Simulation summary

BaNi3Ag2 (P6/mmm), on the lattice of BaPt3Ag2 by r²SCAN (remark: without LO-TO splitting) => ω_max(Γ) 163 cm-1